Computed values

r2SCAN+U predicts that Mn5Ga2O8 (space group No. 121) has a magnetisation with spins free to turn of 0.11 T and a net moment per magnetic atom with spins free to turn of 0.38 μB.

r²SCAN gives CsFeO2 (space group No. 4) a magnetisation with spins free to turn of 0.00 T and a lead of the lowest order, collinear or not, over parallel spins of 460 meV per magnetic atom.

r2SCAN+rVV10 predicts that Bi4Fe2O9 (space group P1) has a magnetisation with spins free to turn of 0.00 T and a lead of the lowest order, collinear or not, over parallel spins of 320 meV per magnetic atom.

r2SCAN+U gives YCu3CrTc3O12 (space group R-3) a magnetisation with spins free to turn of 0.19 T and a lead of the lowest order, collinear or not, over parallel spins of 176 meV per magnetic atom.